{"compound": "Sc2Cu2Al", "space_group": "Immm", "method": "DFT (PBEsol)", "lowest zone-center optical phonon frequency (negative if imaginary) [1/cm]": 117.2}
{"compound": "Zr4AsSe5", "space_group": "C2/m", "system": "+2.4% biaxial strain in the (001) plane, other dimensions held", "method": "DFT (PBEsol)", "density of states within about 0.2 eV of the Fermi energy [states/eV per atom]": 0.425, "E_strained − E_unstrained [meV atom⁻¹]": 13.74, "mean in-plane stress (negative in compression) [GPa]": 3.798}